Computed values

Within rev-vdW-DF2 on r²SCAN+rVV10 geometries, one Kr atom on free-standing monolayer h-BN with a six-atom hole (one ring) whose 6 rim atoms each carry one H (remark: r2SCAN+rVV10 missed its lab check on the few such cases measured; partly strain, at r2SCAN+rVV10's lattice constant) is found to have a saddle-point energy for passage through the sheet, referenced to the gas phase of 1.97 eV and a translocation barrier measured from the physisorption minimum of 2.09 eV.
Within r²SCAN+rVV10, one H2 molecule on free-standing monolayer 1H-WS2 with two S vacancies, one in each face and as close as they can be (remark: r2SCAN+rVV10 missed its lab check on the few such cases measured; one such state, which may not be the lowest) is found to have an energy relative to the free gas (dissociated and chemisorbed) of -0.39 eV.
the complex of one CH4 molecule with a free-standing hexagonal BN monolayer whose pore (one missing six-atom ring) is lined by 6 H atoms, one per rim atom was studied in RPBE-D3(0) on r²SCAN+rVV10 geometries (remark: r2SCAN+rVV10 missed its lab check on the few such cases measured; partly strain, at r2SCAN+rVV10's lattice constant), where its saddle-point energy for passage through the sheet, referenced to the gas phase equals 1.68 eV and its barrier to pass through the sheet from its deepest physisorption well equals 1.82 eV.
an isolated Ne atom on free-standing pristine single-layer 1H-WSe2 was studied in r²SCAN+rVV10 (remark: r2SCAN+rVV10 missed its lab check on the few such cases measured), where its saddle-point energy for passage through the sheet, referenced to the gas phase equals 7.58 eV, its ΔE_ads in the physisorption well (negative when bound) equals -0.053 eV, its energy change from the free gas to the well inside the opening equals 7.29 eV, its translocation barrier measured from the physisorption minimum equals 7.63 eV and its energy barrier from the in-pore well to the highest point of the permeation path equals 0.283 eV.
one Ar atom on free-standing graphene with a 21.8° tilt boundary of pentagons and heptagons was studied in RPBE-D3(0) on r²SCAN+rVV10 geometries (remark: r2SCAN+rVV10 missed its lab check on the few such cases measured; bonds of the sheet break open; partly strain, at r2SCAN+rVV10's lattice constant), where its saddle-point energy for passage through the sheet, referenced to the gas phase equals 14.63 eV and its translocation barrier measured from the physisorption minimum equals 14.71 eV.
a single H2O molecule on a suspended graphene membrane with a nanopore left by one missing six-membered ring and 6 oxygen atoms replacing the rim carbons was studied in rev-vdW-DF2 on r²SCAN+rVV10 geometries (remark: r2SCAN+rVV10 missed its lab check on the few such cases measured; partly strain, at r2SCAN+rVV10's lattice constant), where its saddle-point energy for passage through the sheet, referenced to the gas phase equals 0.013 eV and its translocation barrier measured from the physisorption minimum equals 0.289 eV.
a single xenon atom on a suspended graphene membrane with one six-membered ring removed and the 6 pore-rim atoms replaced by nitrogen was studied in HSE06-D3(BJ) on r²SCAN+rVV10 geometries (remark: r2SCAN+rVV10 missed its lab check on the few such cases measured; partly strain, at r2SCAN+rVV10's lattice constant), where its saddle-point energy for passage through the sheet, referenced to the gas phase equals 1.97 eV and its translocation barrier measured from the physisorption minimum equals 2.25 eV.
Within RPBE-D3(0) on r²SCAN+rVV10 geometries, an isolated Ar atom on free-standing pristine single-layer 1H-MoS2 (remark: r2SCAN+rVV10 missed its lab check on the few such cases measured; partly strain, at r2SCAN+rVV10's lattice constant) is found to have a saddle-point energy for passage through the sheet, referenced to the gas phase of 13.47 eV and a translocation barrier measured from the physisorption minimum of 13.56 eV.
Within RPBE-D3(0) on r²SCAN+rVV10 geometries, one He atom on free-standing monolayer h-BN with a four-atom hole (one N and its three neighbours) whose 6 rim atoms each carry one H (remark: r2SCAN+rVV10 missed its lab check on the few such cases measured; partly strain, at r2SCAN+rVV10's lattice constant) is found to have a saddle-point energy for passage through the sheet, referenced to the gas phase of 0.24 eV and a translocation barrier measured from the physisorption minimum of 0.269 eV.
Within RPBE-D3(0) on r²SCAN+rVV10 geometries, one He atom on free-standing graphene with a divacancy whose 4 rim atoms are replaced by N (remark: r2SCAN+rVV10 missed its lab check on the few such cases measured; partly strain, at r2SCAN+rVV10's lattice constant) is found to have a saddle-point energy for passage through the sheet, referenced to the gas phase of 1.68 eV and a translocation barrier measured from the physisorption minimum of 1.72 eV.
Within r²SCAN+rVV10, one Ne atom on free-standing monolayer h-BN with a four-atom hole (one N and its three neighbours) whose 6 rim atoms are replaced by O (remark: r2SCAN+rVV10 missed its lab check on the few such cases measured) is found to have a saddle-point energy for passage through the sheet, referenced to the gas phase of 0.15 eV, a ΔE_ads in the physisorption well (negative when bound) of -0.085 eV and a translocation barrier measured from the physisorption minimum of 0.235 eV.
Within HSE06-D3(BJ) on r²SCAN+rVV10 geometries, a single NO molecule on a pristine freestanding hexagonal SiO2 bilayer (remark: r2SCAN+rVV10 missed its lab check on the few such cases measured; partly strain, at r2SCAN+rVV10's lattice constant) is found to have a saddle-point energy for passage through the sheet, referenced to the gas phase of 0.63 eV, a barrier to pass through the sheet from its deepest physisorption well of 0.74 eV and an energy barrier from the in-pore well to the highest point of the permeation path of 0.57 eV.
an isolated Ne atom on free-standing pristine single-layer 1H-MoSe2 was studied in rev-vdW-DF2 on r²SCAN+rVV10 geometries (remark: r2SCAN+rVV10 missed its lab check on the few such cases measured; partly strain, at r2SCAN+rVV10's lattice constant), where its saddle-point energy for passage through the sheet, referenced to the gas phase equals 6.83 eV, its translocation barrier measured from the physisorption minimum equals 6.87 eV and its energy barrier from the in-pore well to the highest point of the permeation path equals 0.184 eV.
one argon atom on free-standing single-layer hexagonal BN containing a single boron vacancy was studied in HSE06-D3(BJ) on r²SCAN+rVV10 geometries (remark: r2SCAN+rVV10 missed its lab check on the few such cases measured; partly strain, at r2SCAN+rVV10's lattice constant), where its saddle-point energy for passage through the sheet, referenced to the gas phase equals 5.47 eV and its translocation barrier measured from the physisorption minimum equals 5.56 eV.
one Ne atom on free-standing graphene with a six-atom hole (one ring) was studied in HSE06-D3(BJ) on r²SCAN+rVV10 geometries (remark: r2SCAN+rVV10 missed its lab check on the few such cases measured; partly strain, at r2SCAN+rVV10's lattice constant), where its saddle-point energy for passage through the sheet, referenced to the gas phase equals 0.109 eV and its translocation barrier measured from the physisorption minimum equals 0.152 eV.
one Kr atom on free-standing graphene with a ten-atom hole (two fused rings) whose 8 rim atoms each carry one H was studied in HSE06-D3(BJ) on r²SCAN+rVV10 geometries (remark: r2SCAN+rVV10 missed its lab check on the few such cases measured; partly strain, at r2SCAN+rVV10's lattice constant), where its saddle-point energy for passage through the sheet, referenced to the gas phase equals 0.54 eV and its translocation barrier measured from the physisorption minimum equals 0.70 eV.
one Xe atom on free-standing monolayer h-BN with a six-atom hole (one ring) whose 6 rim atoms each carry one H was studied in r²SCAN+rVV10 (remark: r2SCAN+rVV10 missed its lab check on the few such cases measured), where its saddle-point energy for passage through the sheet, referenced to the gas phase equals 2.87 eV, its ΔE_ads in the physisorption well (negative when bound) equals -0.170 eV and its translocation barrier measured from the physisorption minimum equals 3.04 eV.
an isolated Ne atom on free-standing pristine single-layer 1H-WS2 was studied in RPBE-D3(0) on r²SCAN+rVV10 geometries (remark: r2SCAN+rVV10 missed its lab check on the few such cases measured; partly strain, at r2SCAN+rVV10's lattice constant), where its saddle-point energy for passage through the sheet, referenced to the gas phase equals 9.41 eV, its translocation barrier measured from the physisorption minimum equals 9.46 eV and its energy barrier from the in-pore well to the highest point of the permeation path equals 0.020 eV.
one Ar atom on free-standing pristine monolayer 1H-MoSe2 was studied in r²SCAN+rVV10 (remark: r2SCAN+rVV10 missed its lab check on the few such cases measured), where its saddle-point energy for passage through the sheet, referenced to the gas phase equals 11.08 eV, its ΔE_ads in the physisorption well (negative when bound) equals -0.089 eV and its translocation barrier measured from the physisorption minimum equals 11.17 eV.
one Ne atom on free-standing pristine monolayer 1H-TaS2 was studied in optB86b-vdW on rev-vdW-DF2 geometries (remark: r2SCAN+rVV10 missed its lab check on the few such cases measured; partly strain, at rev-vdW-DF2's lattice constant), where its saddle-point energy for passage through the sheet, referenced to the gas phase equals 5.40 eV, its translocation barrier measured from the physisorption minimum equals 5.46 eV and its energy barrier from the in-pore well to the highest point of the permeation path equals 0.071 eV.
one Ne atom on free-standing monolayer 1H-MoS2 with O in place of one S of the upper face was studied in rev-vdW-DF2 on r²SCAN+rVV10 geometries (remark: r2SCAN+rVV10 missed its lab check on the few such cases measured; bonds of the sheet break open; new bonds form within the sheet; partly strain, at r2SCAN+rVV10's lattice constant), where its saddle-point energy for passage through the sheet, referenced to the gas phase equals 8.43 eV.
one H2O molecule on free-standing monolayer 1H-WSe2 with two Se vacancies, one in each face and as close as they can be was studied in r²SCAN+rVV10 (remark: r2SCAN+rVV10 missed its lab check on the few such cases measured; one such state, which may not be the lowest), where its energy relative to the free gas (dissociated and chemisorbed) equals -2.26 eV.